Computed values

1. CdTe (cadmium(II) telluride), +0.5% [111] uniaxial strain: PBEsol (remark: doubtful) low-frequency dielectric constant 12.5; vs experimental value: unstrained CdTe (zincblende, F-43m): static permittivity = 10.2 (300 K)